Computed values

Within r2SCAN, PbTeO3 (space group P41) is found to have an energy of formation of -1.22 eV/atom. Ti₂CaBaO₆ (space group Amm2) was studied in r2SCAN+rVV10, where its bulk modulus equals 107 GPa. Ga31SbO48 (space group P1) was studied in r2SCANh, where its energy of formation equals -1.98 eV/atom. Within r2SCAN, Ni₉Mn₂Nb (space group P4/mmm) (remark: the magnetic order is undecided) is found to have a net moment of 0.93 μB/atom. Within a search for surface states (r2SCAN+rVV10), MgSb2Te4 (space group R-3m) is found to have a theoretical semilocal surface band gap of 0.61 eV. Within r2SCAN, interstitial B in Zr6ON (space group R32) is found to have a binding energy of one added B atom of 0.63 eV, a volume that one added B atom takes up of 6.4 Å³ and a change of the cell's net moment with one B atom added of 0.00 μB. Within r2SCAN, Ru₅MnSc₆ (space group Immm) is found to have a density of 6.89 g/cm³, an energy above competing phases of -16 meV/atom, a cohesive energy of 5.44 eV/atom and a states at Fermi level of 0.61 per eV per atom. Ni₇Mn₃Ge₂ (space group I4/mmm) was studied in r2SCAN, where its energy of formation equals -0.26 eV/atom. A (210)-oriented surface of Zr₃Si (space group P4₂/n) was studied in r2SCAN, where its work function equals 3.61 eV. Al₁₆Zn₁₅HgO₁₆N₁₆ (space group Cm) was studied in r2SCANh, where its volume equals 11.1 Å³/atom. A (010)-oriented surface of orthorhombic Pt₃Si was studied in r2SCAN, where its surface energy equals 1.66 J/m2. UMg₃N₄ (space group P2/c) was studied in HSE06, where its volume equals 11.5 Å³/atom. Within r2SCAN, ordered Sc₀.₂₅Al₀.₇₅N (space group Cm) is found to have a theoretical band gap of 4.26 eV. Within r2SCAN, Nb₂ZnBa₃O₉ (space group P-3m1) is found to have a theoretical band gap of 3.35 eV. Within r2SCAN+rVV10, TaS₃ (space group C2/m) is found to have a bulk modulus of 41 GPa. Within r2SCAN, Ga₂Ir₂Gd (space group P4/nmm) is found to have an energy of formation of -0.79 eV/atom.